First-principles data

Mo2GaC [R3m], (11-20) surface, 6.0 Å film
functional: HSE12
remark: doubtful: it includes the strain energy of another functional's geometry
surface energy γ: 2.6 J m⁻²

Nb5V3C3N5 [P3m1]
functional: HSE06
C$_{33}$: 872.7 GPa
C$_{44}$: 159.4 GPa
Poisson's ratio (Voigt–Reuss–Hill average): 0.243

Nb$_4$Cr$_4$CN$_3$ [Amm2]
functional: r2SCAN
lattice constant a: 3.022 Å
b-axis lattice constant: 6.052 Å
unit-cell edge length c: 14.70 Å

pyrite-type GeN$_2$, F on the N site (F$_\text{N}$), sublattice concentration 1/16
functional: r²SCAN+D3(BJ)
substitution energy E$_{sub}$: -1.0 eV